| Compound | Space group | System | Theory | Remark | Result |
|---|---|---|---|---|---|
| RhCo₃ | R-3m, No. 166 | Ni incorporated on the Co sublattice (site 4 of 4), 16.7% Ni | WC | - | density of states N(E) averaged over approximately EF ± 0.4 eV 1.287 states/eV per atom; degree of spin polarisation around EF -38.41 %; total spin magnetic moment of the cell 10.06 μB; largest local magnetic moment (spin contribution) 1.745 μB |
| VNbCSn | P-3m1 | Mo substituting for V, 1 in 8 | PBEsol | - | density of states N(E) averaged over approximately EF ± 0.4 eV 0.643 states/eV per atom |
| Pd₅Se₂ | P-1, No. 2 | P incorporated on the Se sublattice, 1 in 8 | optB88-vdW | - | density of states N(E) averaged over approximately EF ± 0.4 eV 0.606 states/eV per atom |
| TiPt₂Ga | Pmmn, No. 59 | - | optPBE-vdW | - | density of states N(E) averaged over approximately EF ± 0.4 eV 0.591 states/eV per atom |
| W₂Ru₃Ni | P1, No. 1 | - | HSE06 | - | density of states N(E) averaged over approximately EF ± 0.4 eV 0.737 states/eV per atom |
| V₅Ni | Cmmm, No. 65 | - | HSE06 | - | density of states N(E) averaged over approximately EF ± 0.4 eV 0.780 states/eV per atom |
| Ti₂MoCo₉ | R3m, No. 160 | - | r2SCAN | - | density of states N(E) averaged over approximately EF ± 0.4 eV 0.983 states/eV per atom |
| beta1-Cu₃Al | Fm-3m, No. 225 | Zn incorporated on the Cu sublattice (next to 8 Cu), 4.17% Zn | HSE06 | - | density of states N(E) averaged over approximately EF ± 0.4 eV 0.230 states/eV per atom |
| L12 MnPt₃ | - | Ge incorporated on the Mn sublattice, 1 in 8 | r2SCAN | - | density of states N(E) averaged over approximately EF ± 0.4 eV 0.674 states/eV per atom; degree of spin polarisation around EF 15.08 %; total spin magnetic moment of the cell 33.34 μB; largest local magnetic moment (spin contribution) 4.162 μB |
| ScNi₂Ge₂ | I4/mmm, No. 139 | Y incorporated on the Sc sublattice, 1 in 5 | r2SCAN | - | density of states N(E) averaged over approximately EF ± 0.4 eV 0.666 states/eV per atom |
| Ru₂GaB | C2/c, No. 15 | Cu incorporated on the Ru sublattice, 1 in 12 | HSE06 | - | density of states N(E) averaged over approximately EF ± 0.4 eV 0.257 states/eV per atom |
| Fe₂Ir₂Mn₂AlGa | P-4m2, No. 115 | - | OFR2 | - | density of states N(E) averaged over approximately EF ± 0.4 eV 0.756 states/eV per atom; degree of spin polarisation around EF -31.92 %; largest local magnetic moment (spin contribution) 3.092 μB |
| CaNiGe | P4/nmm, No. 129 | - | LDA | - | density of states N(E) averaged over approximately EF ± 0.4 eV 0.744 states/eV per atom |
| Hf₃Ta₂S₅Se₅ | P3m1, No. 156 | I incorporated on the S sublattice (site 1 of 5), 1 in 15 | HSE06+D3(BJ) | - | density of states N(E) averaged over approximately EF ± 0.4 eV 0.250 states/eV per atom |
| Nb₂In | I4/mmm, No. 139 | - | PBEsol | - | density of states N(E) averaged over approximately EF ± 0.4 eV 0.897 states/eV per atom |
| Nb2Al | I4/mcm | - | PBEsol | - | density of states N(E) averaged over approximately EF ± 0.4 eV 0.720 states/eV per atom |
| MoAl₄ | Cm, No. 8 | Fe incorporated on the Al sublattice (site 2 of 7), 1 in 24 | GAM | - | density of states N(E) averaged over approximately EF ± 0.4 eV 0.403 states/eV per atom; degree of spin polarisation around EF 4.54 %; total spin magnetic moment of the cell 3.567 μB; largest local magnetic moment (spin contribution) 3.040 μB |
| Nb₂CN | P-6m2, No. 187 | neutral N-site vacancy (site 1 of 2), 48-atom cell | MS1 | - | density of states N(E) averaged over approximately EF ± 0.4 eV 0.461 states/eV per atom |
| Ir₅Rh₃ | Cmmm, No. 65 | Ag incorporated on the Rh sublattice (next to 10 Ir and 2 Rh), 1 in 12 | r2SCAN+SOC | - | density of states N(E) averaged over approximately EF ± 0.4 eV 1.061 states/eV per atom |
| Sc₂Pd₂Sn | P4/mbm, No. 127 | Ga incorporated on the Sn sublattice, 1 in 6 | HSE06 | - | density of states N(E) averaged over approximately EF ± 0.4 eV 0.444 states/eV per atom |
| RhCo₅Ni₂ | Pmmn, No. 59 | - | HSE06 | - | density of states N(E) averaged over approximately EF ± 0.4 eV 0.349 states/eV per atom; degree of spin polarisation around EF -42.69 %; largest local magnetic moment (spin contribution) 2.164 μB |
| Ti3CoS6 | R-3 | neutral Co-on-S antisite, 30-atom cell | r2SCAN | doubtful: the cells may be in different spin or electronic states, so their differences needn't come from the stated change | density of states N(E) averaged over approximately EF ± 0.4 eV 0.440 states/eV per atom |
| SrPdSn₃ | I4mm, No. 107 | neutral antisite Sn on the Pd sublattice, 25-atom cell | r2SCAN | - | density of states N(E) averaged over approximately EF ± 0.4 eV 0.319 states/eV per atom |
| Ba₂IrO₄ | I4/mmm, No. 139 | Si incorporated on the O sublattice (next to 1 Ir), 1 in 20 | GAM | - | density of states N(E) averaged over approximately EF ± 0.4 eV 0.541 states/eV per atom |